Simulation summary

Q: What does r²SCAN+rVV10 give for ordered Mg0.5Cd0.5Te [No. 26]?
A: The root-mean-square displacement of Mg along one axis at 298 K is 0.146 Å, the root-mean-square displacement of Cd along one axis at 298 K is 0.155 Å and the root-mean-square displacement of Te along one axis at 298 K is 0.134 Å.

Q: What does HSE06 + SOC give for electrons in InGa2AlS6 [C2/c]?
A: The thermoelectric power (TEP) at 600 K with doping of 1e+18 per cubic centimetre is -449 μV/K, the thermoelectric power (TEP) at 600 K with doping of 1e+19 per cubic centimetre is -267 μV/K, the thermoelectric power (TEP) at 600 K with doping of 1e+20 per cubic centimetre is -140 μV/K and the thermoelectric power (TEP) at 600 K with doping of 1e+21 per cubic centimetre is -55 μV/K.

Task: estimate the r²SCAN+rVV10 result for Y2NBr2Cl [No. 12].
Answer: maximum phonon frequency 598 cm-1, mean phonon frequency 205 cm-1, first-moment Debye temperature 394 K, max. phononic bandgap width 68 cm-1, vibrational energy at 0 K 38.2 meV/atom and constant-volume specific heat (Cv, 298 K) 0.348 kJ/(kg K)

Q: What does r²SCAN+rVV10 give for CaCl2-type CaBr2 [Pnnm] (at 300 K)?
A: The a-axis lattice thermal conductivity of a single 100 nm grain is 1.2 W m-1 K-1, the grain-interior phonon thermal conductivity parallel to b at 100 nm grain size is 1.4 W m-1 K-1 and the intragrain lattice thermal conductivity along c for a grain size of 100 nm is 1.4 W m-1 K-1.